Computed values

formula	system	method	remark	result
Si-terminated ZrSi2(021) surface with one Si atom at 5.6 Å depth replaced by As	setting with b > a > c	rev-vdW-DF2	-	perpendicular height of arsenic measured from the outermost atoms of the clean surface -5.57 Å; off-site relaxation distance of arsenic 0.03 Å; As–Si nearest-neighbour distance 2.50 Å; As–Zr nearest-neighbour distance 2.72 Å; QTAIM charge of As -1.08 e; maximum relaxation distance of any host atom 0.31 Å
cubic GaAs	silicon at the gallium position complexed with an arsenic vacancy, charge +1, spin 1/2, about Cs symmetry, nucleus: As with 1 Si at 2.39 Å and 3 Ga at 2.48 to 2.49 Å, 2.39 Å from the atom with the most spin, mean of 2 alike	PBEsol on HSE06 geometries	this charge is never the stable one; the isotropic part lacks core polarization; in a test radical the isotropic part was over 25% off the all-electron value	⁷⁵As isotropic hyperfine coupling constant a_iso 44.9 MHz; b(⁷⁵As) (anisotropic hf term, A∥ = a + 2b) 16.9 MHz
cleavage of AlHCl* into AlH* and Cl* on Al/Cu-terminated η2-CuAl(001) (setting with b shortest and a longest)	-	optB88-vdW//rev-vdW-DF2	this method puts whole depositions too far uphill	reaction energy for separately adsorbed reactants and products -0.13 eV
0.5 ML O(3-fold hollow)/Mo(110)-(2×1)	C atom (bonded to 2 H and 2 C; one of 2 alike) of intact adsorbed tricarbonyl(1,3-cyclohexadiene)ruthenium, surface coverage 0.89 nm⁻²	r²SCAN+rVV10	a bond of the surface opens	shortest C–H bond length 1.09 Å; longest C–H bond length 1.10 Å; shortest C-C bond distance 1.50 Å; upper end of the C–C bond-length range 1.54 Å; height above the topmost non-hydrogen atom of the adsorbate-free surface 4.7 Å